Computed values

[Stillinger-Weber (force field)] Hg2Zn4S3Se3 in P3m1 (remark: without LO-TO splitting): highest Γ-point phonon frequency = 448 cm-1
[r²SCAN] Ti3Ru in Immm, under biaxial strain of -2% in the (001) plane (remark: without LO-TO splitting): highest Γ-point phonon frequency = 303 cm-1